Calculations on TiVCr2N4 (#25) (under 4.5 GPa) with DFT (PBEsol) (remark: doubtful) yield a net spin moment of 0.41 μB per atom.
Calculations on La2VNiO6 (#148) ((0001) in-plane biaxial strain of -1%) with r2SCAN meta-GGA (remark: not the ground state) yield a net spin moment of 0.30 μB per atom.
With DFT-LDA, we obtain for MnCdZn2 (I4/mmm) a net spin moment of 0.00 μB per atom.
With LDA+U, we obtain for BaAl2Mn2O8 (P-3) a net spin moment of 0.46 μB per atom.
With DFT (PBEsol), we obtain for MgFePd6 (#123) ((001) in-plane biaxial strain of -1%) a net spin moment of 0.50 μB per atom.
Calculations on MnPd5Si (P4/mmm) (+3.6% biaxial strain in the (001) plane) with TPSS yield a net spin moment of 0.61 μB per atom.
Calculations on Cu2NiO2 (C2/c) (spins parallel) with DFT-LDA yield a net spin moment of 0.38 μB per atom.
Calculations on TiCr2AlC2 (#194) (uniaxially strained by +2% along [0001], zero transverse strain) with r2SCAN meta-GGA yield a net spin moment of 0.49 μB per atom.
With PBEsol+SOC, we obtain for defect chalcopyrite CoGa2S4 (↑↑ spin arrangement) a net spin moment of 0.43 μB per atom.
Calculations on TiZrVTe6 (#8) ((001) in-plane biaxial strain of +1.6%) with r²SCAN+rVV10 yield a net spin moment of 0.20 μB per atom.
With MS-B86bl, we obtain for CoPd2 (#71) a net spin moment of 0.89 μB per atom.
With HISS, we obtain for LuFeNO (P4/mmm) (spins parallel) a net spin moment of 1.00 μB per atom.
Calculations on IrRh2Fe3Co2 (#69) with DFT (PBEsol) yield a net spin moment of 1.28 μB per atom.
Calculations on CrSeBr (C2/m) with rVV10 yield a net spin moment of 1.00 μB per atom.
Calculations on Ru7Co (#187) with r²SCAN+rVV10 yield a net spin moment of 0.22 μB per atom.
With r2SCAN meta-GGA, we obtain for Fe2CoPt2Ni3 (#47) (under 16 GPa) a net spin moment of 1.39 μB per atom.